DFT results

Compound & Symmetry & System & Theory & Remark & E_vac − EF [eV] \\
\hline
Nb₂Co₃Zn₂ & R-3m, rhombohedral & (10-11) slab, 10.7 Å thick & SOGGA & doubtful & 3.56 \\